{"compound": "Zr4Mn3Rh", "space_group": "P4/mmm", "method": "PBEsol+DMFT", "quasiparticle mass enhancement": 2.729}